Computed values

At the PBEsol level, TiSiC2 (Pmc2_1, orthorhombic) shows a computed direct band gap of 0.647 eV.
According to HSE06, the Cs2K2OsO4 (010) surface (C2/m, monoclinic) (film 12.8 angstroms in thickness) has an ionization potential of 3.15 eV.